DFT results

ωB97X-D3(BJ) run on gas-phase ligand-exchange TS for HfF4 + SnCl4 → HfClF3 + SnCl3F, singlet pathway, elementary step 1 of 2 finished: distance between the Sn and F atoms that become bonded in the reaction = 2.06 Å, tin-fluorine bond order from Mayer analysis for the bond that the reaction forms = 0.42